AuAsTe [Pca21], sheet, 1 layer by r2SCAN+D3(BJ) → E_vac − E_CBM 4.04 eV
monoclinic HgK2Te2(010) surface [C2/m, monoclinic], 3.5 Å thick layer by r2SCAN+D3(BJ)-ATM → E_vac − E_CBM 2.48 eV
rhombohedral TaSe2H [R3m, rhombohedral], two-dimensional crystal, 3-layer by LAK (remark: doubtful) → E_vac − E_CBM 3.62 eV
AlSb [P42/mnm], (100) surface, 18.7 Å film by HSE06 → E_vac − E_CBM 4.64 eV; vs experimental value: AlSb (cubic, F-43m): electron affinity = 3.6 eV
ordered InSe0.75S0.25, two-dimensional crystal by PBEsol+D3 (remark: doubtful) → E_vac − E_CBM 4.32 eV
monoclinic PtHfS4 [C2/m, monoclinic], two-dimensional crystal, 2-layer by MS-B86bl → E_vac − E_CBM 4.66 eV
ZrLu2O5, (001)-oriented film, about 11 Å thick, orientation given in the ordered crystal's axes, with yttrium in place of the outermost lutetium by MS1 → E_vac − E_CBM 0.98 eV
LaI3 [Cmcm], sheet, 2 layers by r2SCAN+D4 → E_vac − E_CBM 3.85 eV
monoclinic InHgCuTe3(010) surface [Cm, monoclinic], 4.4 Å thick layer by HISS → E_vac − E_CBM 3.41 eV
monoclinic ordered Ge0.4Si0.6(110) surface [C2/c, monoclinic], 4.7 Å layer with hydrogen surface passivation by HSE06 → E_vac − E_CBM 2.42 eV
orthorhombic ZrGd2O5(001) surface [Cmcm, orthorhombic], 10.9 Å thick layer by r2SCAN → E_vac − E_CBM 0.98 eV
vacancy-ordered double perovskite cesium zirconium chloride(111) surface, 12.0 Å thick layer by LDA → E_vac − E_CBM 3.25 eV